First-principles data

SrBa2O3 (Fddd) / r²SCAN / shear modulus: 42.4 GPa / Young's modulus: 108 GPa / Poisson ratio: 0.27 / density: 5.71 g/cm³ / hydrostatic bulk modulus: 79.7 GPa / universal anisotropy index: 0.04
RhMnNi2O6 (R3) / r2SCAN+U / shear modulus: 102 GPa / Young's modulus: 264 GPa / Poisson ratio: 0.29 / density: 6.31 g/cm³ / hydrostatic bulk modulus: 209 GPa / universal anisotropy index: 0.23